First-principles data

Calculations on the gas-phase reaction ZrCp2Cl2 → ZrCp2Cl + Cl with r2SCAN+rVV10//PBE0-D3(BJ) (remark: not checked against measurements) yield a Δ_rH(298 K) of 428.1 kJ/mol.
Calculations on the reaction Si2H6(g) → Si2H5* + H* (dissociative adsorption; Si2H5 goes to the C atom and H to the Si atom) at the two atoms of one dimer (bare Si and bare C) on clean Si(001)-2×1 (2.36 nm² cell) with r2SCAN+rVV10 (remark: this method missed its lab check on barriers) yield an activation energy from the adsorbed state of 0.09 eV, a saddle-point energy relative to the separated reactants of -0.37 eV, an energy barrier of the reverse step of 2.06 eV and an energetic span δE, max(E_j − E_i) with state j after state i of 0.09 eV.